First-principles data

compound, space group, method, mass per unit volume [g cm⁻³], decomposition energy (negative if stable) [meV per atom]
SrMnF₅, C2/c, r2SCAN+U, 3.50, -8